First-principles data

formula, symmetry, theory, remark, formation energy [eV per atom], experiment
1T-PtS2, P-3m1, revTPSS, it relaxed far from the starting structure, -0.29, "formation enthalpy -26 kcal/mol, or -0.376 eV/atom (298 K)"